Simulation summary

| crystal | symmetry | functional | average of the 7 shortest interatomic distances from the Ni site [Å] |
|---|---|---|---|
| monoclinic HfNiTi2Si4 | #6 | r2SCAN meta-GGA | 2.508 |